Calculated properties

Au2CsRbSSe in Amm2, #38 was studied in r2SCAN, where its ΔEf equals -0.9 eV/atom.
Cu4RuTa in F-43m, #216 was studied in RPA@PBEsol (remark: doubtful: it includes the strain energy of another functional's geometry), where its ΔEf equals 0.0 eV/atom.
CdLi2S2SiTe2 in C2, #5 was studied in SG4, where its ΔEf equals -0.7 eV/atom.
As2Bi4Te3 in P-3m1, #164 was studied in SevenNet-l3i5+D3(BJ) (machine-learned potential), where its ΔEf equals -0.1 eV/atom.
Within MACE-MPA-0 (machine-learned potential), Co2NbSn in Fm-3m, #225 is found to have a ΔEf of -0.1 eV/atom.
CrMn3 in Pm-3m, #221 was studied in r2SCAN, where its ΔEf equals 0.6 eV/atom.
Within LDA, Cu2MgS4Ti in I-4, #82 is found to have a ΔEf of -1.0 eV/atom.
Pb2CdSnTe4 in Cmmm was studied in PBEsol, where its ΔEf equals -0.3 eV/atom.
Zr4TaN4 in I4/m was studied in BEEF-vdW, where its ΔEf equals -1.4 eV/atom.
Within LDA, AgNi3Cu3Al in R3m (remark: doubtful: it includes the strain energy of another functional's geometry) is found to have a ΔEf of -0.1 eV/atom.
TaW5Cr in Fmm2 was studied in GAM, where its ΔEf equals 0.1 eV/atom.
AuCd3Sr4 in Pmm2, #25 was studied in HSE06, where its ΔEf equals -0.4 eV/atom.
Zn2GaGe in Pmma was studied in LDA (remark: doubtful: it includes the strain energy of another functional's geometry), where its ΔEf equals 0.1 eV/atom.
Within BEEF-vdW, As5BGa2In2 in C2, #5 (remark: doubtful: it includes the strain energy of another functional's geometry) is found to have a ΔEf of 0.0 eV/atom.
Within AM05, H4K2Ni in I4/mmm, #139 is found to have a ΔEf of -0.2 eV/atom.
Within PET-OMat-S (machine-learned potential), Ti2Ir3CuSi4 in P-4m2 is found to have a ΔEf of -0.6 eV/atom.
Al2Ga5N7 in Imm2, #44 (Imm2 configuration, 29% heteroatomic pairs) was studied in r2SCAN, where its ΔEf equals -1.0 eV/atom.
CaVO2 in C2/m was studied in LDA (remark: doubtful: it includes the strain energy of another functional's geometry), where its ΔEf equals -2.6 eV/atom.
AlCuGa2O5 in P3m1, #156 was studied in LDA (remark: doubtful: it includes the strain energy of another functional's geometry), where its ΔEf equals -2.1 eV/atom.
Within SCAN, Ba2O9SrTiZr2 in P-3m1, #164 (remark: doubtful: it includes the strain energy of another functional's geometry) is found to have a ΔEf of -3.6 eV/atom.
Within PBEsol, CdPbSn2Te4 in I4/mmm, #139 is found to have a ΔEf of -0.3 eV/atom.
ordered Mg0.25Zn0.75Se in C2/m, #12 was studied in PBEsol, where its ΔEf equals -0.6 eV/atom.
Within optB86b-vdW, RuTa6W5 in Immm, #71 (remark: doubtful: it includes the strain energy of another functional's geometry) is found to have a ΔEf of -0.2 eV/atom.
AgHfTa in P4/nmm, #129 was studied in HSE06, where its ΔEf equals 0.0 eV/atom.
Within HSE06, Ca3O6Se in R-3, #148 is found to have a ΔEf of -2.2 eV/atom.
AsAuKRb in P2_1/m, #11 was studied in r2SCAN, where its ΔEf equals -0.6 eV/atom.
Within PBEsol, Al3Co4Ni in Immm, #71 is found to have a ΔEf of -0.4 eV/atom.
Within r2SCAN, Ba5La2SrZn8 in I4/mmm, #139 is found to have a ΔEf of -0.2 eV/atom.
PtAg6 in I4/mmm was studied in PET-OMat-S (machine-learned potential), where its ΔEf equals 0.0 eV/atom.
GeMgP2 in Amm2, #38 was studied in PBEsol, where its ΔEf equals -0.2 eV/atom.
Within r2SCAN, SbIn3S4Te2 in Cm is found to have a ΔEf of -0.5 eV/atom.
CCo3Ga in Pm-3m, #221 was studied in PBEsol, where its ΔEf equals -0.2 eV/atom.